{"formula": "loss of O⁻ from OsO2Cl on gas-phase electron attachment to leave neutral OsOCl", "xc": "B2GP-PLYP-D3(BJ)//ωB97X-D3(BJ)", "remark": "not checked against measurements; includes a large, rough spin-orbit shift", "thermodynamic threshold (T = 0 K) [eV]": 4.79}
{"formula": "dissociation step *CH3NCH(O)O → *CH3N + *HCOO on the (111) facet of Cu", "xc": "rev-vdW-DF2", "remark": "this method missed its lab check", "forward activation barrier from the adsorbed reactant [eV]": 0.40}